Simulation summary

At the r2SCAN meta-GGA level, Ta5Ga3 [I4/mcm] shows a cell volume per atom of 16.6 Å3/atom.
According to r2SCAN meta-GGA, chalcopyrite BeSiAs<sub>2</sub> [I-42d] has a bulk modulus B of 84 GPa.
According to PBEsol against the same mixture relaxed again, Zn<sub>7</sub>Mo [Fm-3m] (compare: mixture) has a ΔE vs. competing-phase mixture (PBEsol) of 13 meV/atom.
At the r2SCAN meta-GGA level, the (102) surface of HfCuSi2 [P4/nmm] shows an electron work function of 4.50 eV.
At the r2SCAN meta-GGA level, Co<sub>2</sub>ZrSi<sub>2</sub> [I4/mmm] shows a ΔE<sub>f</sub> of -0.74 eV/atom.
According to HSE06 hybrid DFT, Si3As4 [P-43m] has a calculated band gap E<sub>g</sub> of 0.89 eV.
According to derived from r²SCAN and from AFQMC on cohesion (with the RPA's size correction), BaKP [F-43m] has a volumetric cohesive energy from auxiliary-field quantum Monte Carlo of 0.0783 eV/Å³.
According to r2SCAN meta-GGA, AlPdHf(111) surface [Amm2] has a surface energy γ of 1.89 J/m^2.